Simulation summary

DFT-r2SCAN gives Ag2BiCl6Na (R3) (remark: doubtful) a hole eff. mass (directional harmonic avg.) of 1.835 m₀.
DFT-PBEsol gives BrCl4IRb2S (I4mm) a calculated smallest direct gap of 1.629 eV.
optB88-vdW predicts that Ca2CoO3 (P-3m1) has a magnetization M of 0.50 μ_B/atom.
DFT-PBEsol gives ordered LiMg0.5Zn0.5Sb (P-4m2) a mean atomic volume of 22.4 Å³/atom.
PET-MAD-S 1.6+D3(BJ) (machine-learned potential) gives ScAl2N3 (P3m1) (at 4 GPa) a mean atomic volume of 11.4 Å³/atom.
rMS-RPBEl predicts that C3Ti2Zr (Immm) (cell parameters taken from Ti2VC3) has a calculated VBM–CBM gap of 0.00 eV.
DFT-PBEsol predicts that O3Te (R-3c) (-3% (0001) biaxial strain, out-of-plane dimension fixed) has a calculated smallest direct gap of 1.566 eV.
MACE-MPA-0 (machine-learned potential) gives MnRhSnTi (F-43m) a min. optical phonon freq. at Γ (imag. as negative) of 171.8 cm-1.